| Compound | Symmetry | System | Method | V/N [Å³/atom] |
|---|---|---|---|---|
| ZrPtS3Te | P3m1 | -0.5% biaxial strain in the (0001) plane | LDA | 21 |
| BeZnS2 | P-4m2 | -1.5% biaxial strain in the (001) plane | WC | 16 |